DFT results

the gas-phase reaction WO2Cl2 → WO2Cl + Cl; a collision-limit estimate on r²SCAN-D4//PBE0-D3(BJ) with Lindemann falloff (remark: not checked against measurements); log10 of an upper bound on the rate constant in s⁻¹ (300 °C, in 100 Pa of N2) -25.0
gas-phase dissociation TiCp(OH) → TiCp + OH; r²SCAN-D4//ωB97X-D3(BJ) (remark: not checked against measurements; a ground state's spin is unsure); bond dissociation energy at 0 K 5.46 eV
SiO2 on Si(001) under 1.5% biaxial tension, Si atom (bonded to 4 Si at 2.35 to 2.37 Å; 2.6 Å from the defect's centre; 8.7 Å into the Si from the interface) at interstitial H (charge -1; 8.8 Å into the Si from the interface) in a stack; r²SCAN ΔSCF on HSE06 geometries (remark: atoms' shifts narrowly missed their lab check; one small model of the interface; the frozen core made Si's shifts 12% too large in test molecules); core-level Si 2p binding-energy shift (relative to the same atom without the defect) -0.63 eV
fcc Cu(001)/F (7 atoms/nm²)/fcc Cu(001) interface, listed in order from bottom to top, close-packed rows aligned in plane; r²SCAN + Landauer transport (remark: this method missed its lab check on sharp joins of pure metals; an idealized interface); specific resistance 0.671 fΩ m²; mean electron reflection probability 42.7 %; Landauer conductance per area 0.6368 ×10¹⁵ S/m²
adsorbed layer of CH$_{3}$ on Si-terminated Mo$_{5}$Si$_{3}$(110), supercell area of 1.01 nm²; rev-vdW-DF2 (remark: not checked against measurements); mean adsorption energy per adsorbate (negative if bound) (1.0 per nm²) -2.36 eV; mean adsorption energy per adsorbate (negative if bound) (3.0 per nm²) -2.36 eV; mean adsorption energy per adsorbate (negative if bound) (6.0 per nm²) -2.34 eV; mean adsorption energy per adsorbate (negative if bound) (7.0 per nm²) -2.28 eV; mean adsorption energy per adsorbate (negative if bound) (9.0 per nm²) -2.15 eV; mean adsorption energy per adsorbate (negative if bound) (9.9 per nm²) -2.01 eV
clean (110) facet of W, reaction [C2H3O2]* + Hf(MeCp)2Me(OMe) → Me* + [C2H3O2]Hf(MeCp)2(OMe)* (Hf(MeCp)2Me(OMe) = methoxo(methyl)bis(methylcyclopentadienyl)hafnium) at a full inhibitor layer of acetic acid (bound by AcOH → C2H3O2* + ½ H2; 7.4 per nm²), surface cell area 1.48 nm²; r²SCAN+rVV10 (remark: not checked against measurements; from a constrained structure, not a true saddle); transition-state energy (relative to the separated reactants) 6.67 eV; activation barrier (from the adsorbed state) 7.32 eV
the aqueous cleavage of the Ge-H bond of GeH(SiH3)2-H (a cluster model of SiGe) by OH⁻, 3 further explicit waters, etchant at 1 mol/L, direct path with no adduct; B3LYP-D4/C-PCM (remark: this method missed its lab check; ωB97M-V's barriers for Ge and SiGe are far above those from measured etch rates); Gibbs energy rise at 25 °C (between the two points that set ωB97M-V's barrier) 132.8 kJ/mol
two-atom system of uncharged Pd and W in free space, minimum-energy electronic state among those found; scalar-relativistic r²SCAN; energy of the next electron configuration found above the lowest (1.6 Å apart) 0.14 eV; energy of the next electron configuration found above the lowest (1.8 Å apart) 0.56 eV; energy of the next electron configuration found above the lowest (2 Å apart) 0.22 eV; energy of the next electron configuration found above the lowest (2.2 Å apart) 0.03 eV
step AlCl* + H* ⟶ HCl* + Al* on the mixed Al/Ni-terminated NiAl(110) slab; harmonic transition-state theory on optB88-vdW//rev-vdW-DF2 (remark: the same calculation in rev-vdW-DF2 missed its lab check on barriers); log10 of the forward rate constant in s⁻¹ (200 °C, per site at unit coverages) -10.3; log10 of the forward rate constant in s⁻¹ (300 °C, per site at unit coverages) -6.2; log10 of the forward rate constant in s⁻¹ (400 °C, per site at unit coverages) -3.3; log10 of the backward rate constant in s⁻¹ (300 °C, per site at unit coverages) 11.6
hydroxylated m-HfO$_{2}$ ($\bar{1}$11) surface, terminal OH density 2.3 nm⁻² and bridging OH density 2.3 nm⁻², following replacement of 1.5 OH nm⁻² by F, 1.31 nm² supercell; rev-vdW-DF2//r²SCAN+rVV10; shift of the vacuum level from the unmodified surface (against the potential deep in the slab) 0.17 eV
polar o-phase (Pca21) ZrO$_{2}$ (010) film with 2 layers of metal ions and vacuum on both sides, top and bottom surfaces each with 2 adsorbed H$_{2}$O per 27 Å² cell, polar direction c; r²SCAN+rVV10 (remark: not checked against measurements; sensitive to the arrangement of H; the k-mesh can miss a band edge); ionisation energy (mean of both faces) 7.23 eV; electron affinity (mean of both faces) 2.13 eV; calculated band gap (counting any surface states) 5.10 eV
otherwise H-terminated Si(001)-(2×1), reaction GeCl2(g) → GeCl2* (addition to dangling bonds; the Ge atom bridges the two sites) at the two atoms of one dimer (bare Ge and bare Ge), 2.36 nm² supercell; HSE06-D3(BJ)//r²SCAN+rVV10 with a ωB97M-V cluster correction (remark: not checked against measurements); reaction energy (from the separated reactants to the product) -1.32 eV
the reaction Rh(acac)3* → Rh(acac)2* + acac* on Rh(111) precovered with 7.6 H per nm², 1.57 nm² cell, acac: acetylacetonate; rev-vdW-DF2 (remark: this method missed its lab check on clean surfaces' barriers; no saddle, and the path may rise further); energy of the proposed path's top above the adsorbed reactant 1.26 eV
diamond cubic elemental silicon, substitutional silver, most stable geometry for each charge state; DD-r²SCAN (remark: the spin is unsure); relaxation volume (charge -1, Fermi level at the valence band top) 3.3 Å³; relaxation volume (charge -1, Fermi level at the conduction band bottom) 6.1 Å³; slope of the formation energy with tensile biaxial strain in the (001) plane (charge -1, Fermi level at the valence band top, minimum over orientations) -180 meV/%; slope of the formation energy with tensile biaxial strain in the (001) plane (charge -1, Fermi level at the valence band top, maximum over orientations) 51 meV/%; slope of the formation energy with tensile strain under uniaxial stress along [110] (charge -1, Fermi level at the valence band top, minimum over orientations) -84 meV/%; slope of the formation energy with tensile strain under uniaxial stress along [110] (charge -1, Fermi level at the valence band top, maximum over orientations) 24 meV/%
bare (110) surface of rutile SnO$_{2}$, ligand transfer O* + Hhfac → O-H* + hfac*, which hands hfac to a top Sn atom (originally bonded to 5 O), 1.29 nm² supercell; HSE06-D3(BJ)//r²SCAN+rVV10 (remark: not checked against measurements; sensitive to the slab's thickness); adsorption energy before reaction (negative if bound) -1.47 eV; reaction energy (from the separated reactants to the product) -3.05 eV
dissociation of aqueous [TaF$_{3}$(OH)$_{2}$(H$_{2}$O)] into H⁺ and [TaOF$_{3}$(OH)(H$_{2}$O)]⁻; ωB97M-V/SMD//B3LYP-D4 with 12 explicit outer waters plus a DLPNO-CCSD(T) correction found without them (remark: the same calculation in ωB97M-V/SMD missed its lab check; the method's mean absolute error on like measurements is 1.9 log units); pKa at 25 °C -3.0